Computed values

DD-PBE0 on HSE06 geometries run on monoclinic HfO2 [P21/c], Nb on Hf's site next to a vacancy of O, charge 0, spin 1/2, on the O site with 4 Hf at a mean 2.20 Å, about C1 symmetry, nucleus: O with 1 Nb at 2.04 Å and 2 Hf at 2.05 to 2.11 Å, 2.04 Å from the atom with the most spin finished: isotropic hyperfine interaction with the oxygen-17 nucleus = 1.63 MHz, axial component of the ¹⁷O hyperfine tensor, (A∥ − A_iso)/2 = -5.28 MHz, integrated spin magnetization in the atom's Voronoi volume = 0.048 electrons